Computed values

With r2SCAN+rVV10, we obtain for Sr₃SnTe₄ (No. 221) an atomic volume of 35.9 A^3/atom.
Calculations on the (210) surface of Mg2SeS (Pna21) with DFT-r2SCAN yield a surface formation energy of 0.57 J m-2.